C₂PaZr in R-3m was studied in r²SCAN, where its density equals 9.67 g/cm³, its energy above competing phases equals 22 meV/atom, its cohesive energy equals 7.59 eV/atom and its states at Fermi level equals 0.45 per eV per atom.
cobalt(II) oxide in P4/nmm was studied in r2SCAN+U+rVV10, where its density equals 5.62 g/cm³ and its energy above competing phases equals 303 meV/atom. In experiments on CoO (cubic, Fm-3m), the density is 6.45 g/cm³ (298 K).
calcium thorium phosphate in Pnma was studied in r²SCAN, where its density equals 4.89 g/cm³, its energy above competing phases equals 14 meV/atom and its cohesive energy equals 6.33 eV/atom. When CaTh(PO4)2 (brabantite, P21/c) is measured, the density is 5.28 g/cm³ (single crystal).
Within r2SCAN+rVV10, AcBi₃CsK₃S₈ in R-3m is found to have a density of 4.85 g/cm³, an energy above competing phases of 38 meV/atom and a cohesive energy of 3.70 eV/atom.